formula  space group  system  functional  result
HfScP  P4/nmm  -  r²SCAN  single-crystal elastic constant C33 237.1 GPa; single-crystal elastic constant C44 70.68 GPa; ν (Hill average) 0.270; longitudinal wave speed cL in a polycrystal 5.195 km/s; transverse elastic wave velocity in the polycrystal 2.916 km/s; Debye temperature (elastic) 364.2 K
AuAg4  I4/m  -  GGA-PBEsol  single-crystal elastic constant C33 156.2 GPa; single-crystal elastic constant C44 51.94 GPa; ν (Hill average) 0.373; longitudinal wave speed cL in a polycrystal 3.771 km/s; transverse elastic wave velocity in the polycrystal 1.698 km/s; Debye temperature (elastic) 223.0 K
GaZnHf  P63/mmc  -  GGA-PBEsol  single-crystal elastic constant C33 190.6 GPa; single-crystal elastic constant C44 105.5 GPa; ν (Hill average) 0.228; longitudinal wave speed cL in a polycrystal 4.780 km/s; transverse elastic wave velocity in the polycrystal 2.836 km/s; Debye temperature (elastic) 368.8 K
Ga4Ta2Sc  I4/mmm  -  HSE  single-crystal elastic constant C33 292.3 GPa; single-crystal elastic constant C44 73.27 GPa; ν (Hill average) 0.248; longitudinal wave speed cL in a polycrystal 5.120 km/s; transverse elastic wave velocity in the polycrystal 2.965 km/s; Debye temperature (elastic) 379.3 K
BiSb5Te9  P3m1  -  BEEF-vdW  single-crystal elastic constant C33 21.39 GPa; single-crystal elastic constant C44 13.50 GPa; ν (Hill average) 0.226
Y2SrF8  P4/mmm  -  r²SCAN  single-crystal elastic constant C33 107.9 GPa; single-crystal elastic constant C44 31.23 GPa; ν (Hill average) 0.266; longitudinal wave speed cL in a polycrystal 5.567 km/s; transverse elastic wave velocity in the polycrystal 3.145 km/s; Debye temperature (elastic) 418.4 K
TlHgRbCl6  P312  -  r²SCAN  single-crystal elastic constant C33 12.57 GPa; single-crystal elastic constant C44 6.34 GPa; ν (Hill average) 0.374; longitudinal wave speed cL in a polycrystal 2.289 km/s; transverse elastic wave velocity in the polycrystal 1.028 km/s; Debye temperature (elastic) 107.8 K
AuLiRb2H6  I4/mmm  -  GGA-PBEsol  single-crystal elastic constant C33 25.11 GPa; single-crystal elastic constant C44 13.48 GPa; ν (Hill average) 0.201; longitudinal wave speed cL in a polycrystal 2.766 km/s; transverse elastic wave velocity in the polycrystal 1.692 km/s; Debye temperature (elastic) 224.2 K
In4GaAs5  I-4  -  r²SCAN  single-crystal elastic constant C33 88.71 GPa; single-crystal elastic constant C44 41.78 GPa; ν (Hill average) 0.276; empirically estimated Vickers hardness 4.800 GPa; longitudinal wave speed cL in a polycrystal 4.315 km/s; transverse elastic wave velocity in the polycrystal 2.402 km/s
Ga5ZnRu4  P4/mmm  -  GGA-PBEsol  single-crystal elastic constant C33 292.3 GPa; single-crystal elastic constant C44 75.72 GPa; ν (Hill average) 0.316; longitudinal wave speed cL in a polycrystal 5.380 km/s; transverse elastic wave velocity in the polycrystal 2.788 km/s; Debye temperature (elastic) 389.1 K
WV2Ge2  P4/mbm  -  GGA-PBEsol  single-crystal elastic constant C33 252.0 GPa; single-crystal elastic constant C44 121.3 GPa; ν (Hill average) 0.315; longitudinal wave speed cL in a polycrystal 5.602 km/s; transverse elastic wave velocity in the polycrystal 2.909 km/s; Debye temperature (elastic) 401.5 K
ScPd6Ge2  P-62m  on the lattice of ScPd6Sn2  r²SCAN  single-crystal elastic constant C33 100.9 GPa; single-crystal elastic constant C44 32.91 GPa; ν (Hill average) 0.415
ordered WS0.5Se1.5  P3m1  -  r²SCAN+D3(BJ)  single-crystal elastic constant C33 54.82 GPa; single-crystal elastic constant C44 17.64 GPa; ν (Hill average) 0.207
Cu2Rh4HfSi  P4/mmm  -  HSE  single-crystal elastic constant C33 281.0 GPa; single-crystal elastic constant C44 107.4 GPa; ν (Hill average) 0.333; longitudinal wave speed cL in a polycrystal 5.386 km/s; transverse elastic wave velocity in the polycrystal 2.696 km/s; Debye temperature (elastic) 377.4 K
NbRuCo  P63/mmc  -  BEEF-vdW  single-crystal elastic constant C33 414.8 GPa; single-crystal elastic constant C44 68.88 GPa; ν (Hill average) 0.317; longitudinal wave speed cL in a polycrystal 6.081 km/s; transverse elastic wave velocity in the polycrystal 3.150 km/s; Debye temperature (elastic) 435.9 K
IrLiSe2  P-3m1  at 4 GPa  vdW-DF-cx  single-crystal elastic constant C33 105.3 GPa; single-crystal elastic constant C44 53.42 GPa; ν (Hill average) 0.281; longitudinal wave speed cL in a polycrystal 4.245 km/s; transverse elastic wave velocity in the polycrystal 2.342 km/s; Debye temperature (elastic) 300.9 K
Ta2SiSeTe  P3m1  -  r²SCAN+D3(BJ)  single-crystal elastic constant C33 69.87 GPa; single-crystal elastic constant C44 18.95 GPa; ν (Hill average) 0.246
TiSeO  P31  -  r²SCAN  single-crystal elastic constant C33 37.44 GPa; single-crystal elastic constant C44 10.39 GPa; ν (Hill average) 0.282; longitudinal wave speed cL in a polycrystal 3.021 km/s; transverse elastic wave velocity in the polycrystal 1.663 km/s; Debye temperature (elastic) 191.2 K
Ir6AgPt  P4/mmm  -  HSE  single-crystal elastic constant C33 477.5 GPa; single-crystal elastic constant C44 156.1 GPa; ν (Hill average) 0.314; longitudinal wave speed cL in a polycrystal 4.931 km/s; transverse elastic wave velocity in the polycrystal 2.569 km/s; Debye temperature (elastic) 351.3 K
Zn4La3Si2  P-62m  on the lattice of Sc3Zn4Si2  r²SCAN  single-crystal elastic constant C33 294.0 GPa; single-crystal elastic constant C44 117.7 GPa; ν (Hill average) 0.351; longitudinal wave speed cL in a polycrystal 5.570 km/s; transverse elastic wave velocity in the polycrystal 2.670 km/s; Debye temperature (elastic) 351.7 K
ordered Mg0.5Cd0.5Se  P4/mmm  -  HSE  single-crystal elastic constant C33 120.6 GPa; single-crystal elastic constant C44 36.66 GPa; ν (Hill average) 0.265; longitudinal wave speed cL in a polycrystal 4.605 km/s; transverse elastic wave velocity in the polycrystal 2.603 km/s; Debye temperature (elastic) 308.2 K
CaIr2Pb7  I4/mmm  -  GGA-PBEsol  single-crystal elastic constant C33 87.52 GPa; single-crystal elastic constant C44 13.83 GPa; ν (Hill average) 0.384; longitudinal wave speed cL in a polycrystal 2.736 km/s; transverse elastic wave velocity in the polycrystal 1.188 km/s; Debye temperature (elastic) 135.5 K
Al3Pd2Y  P6/mmm  -  PBEsol+D3(BJ)-ATM  single-crystal elastic constant C33 279.1 GPa; single-crystal elastic constant C44 78.01 GPa; ν (Hill average) 0.258; longitudinal wave speed cL in a polycrystal 6.098 km/s; transverse elastic wave velocity in the polycrystal 3.483 km/s; Debye temperature (elastic) 450.6 K
Fr3HF2  P-3m1  -  HSE  single-crystal elastic constant C33 25.37 GPa; single-crystal elastic constant C44 10.00 GPa; ν (Hill average) 0.278; longitudinal wave speed cL in a polycrystal 2.091 km/s; transverse elastic wave velocity in the polycrystal 1.160 km/s; Debye temperature (elastic) 121.9 K